Calculated properties

triclinic Cu16 Fe1 S8 Se24 Sn8 Zn7 [P1] by DFT-r2SCAN (remark: the magnetic order is undecided) → net spin moment 0.06 μB per atom